Simulation summary

U<sub>3</sub>Os<sub>3</sub>Pt<sub>2</sub>Si (uranium osmium platinum silicide) in R3m, No. 160 was studied in r2SCAN meta-GGA (remark: the magnetic order is undecided), where its net magnetic moment equals 0.0 μB per atom.
U<sub>4</sub>Be<sub>2</sub>C<sub>3</sub> (uranium beryllium carbide) in R-3m, No. 166 was studied in r2SCAN meta-GGA (remark: the magnetic order is undecided), where its net magnetic moment equals 0.2 μB per atom.
LiMgP (lithium magnesium phosphide) in P4<sub>2</sub>/mmc, No. 131 was studied in r2SCANh, where its net magnetic moment equals 0.0 μB per atom.
TlMgVO<sub>4</sub> (thallium magnesium vanadium oxide) in P31c, No. 159 was studied in r2SCAN meta-GGA, where its net magnetic moment equals 0.0 μB per atom.
Within r2SCAN meta-GGA, CuTaS<sub>3</sub> (copper tantalum sulfide) in Cmcm, No. 63 is found to have a net magnetic moment of 0.0 μB per atom.
NaFeF4 in P-1 was studied in DFT (PBE), where its net magnetic moment equals 0.3 μB per atom.
sodium chromium disulfide in R3m, No. 160 was studied in DFT (PBE), where its net magnetic moment equals 0.0 μB per atom.
Within HSE06 hybrid DFT, barium thorate in I4/mcm, No. 140 is found to have a net magnetic moment of 0.0 μB per atom.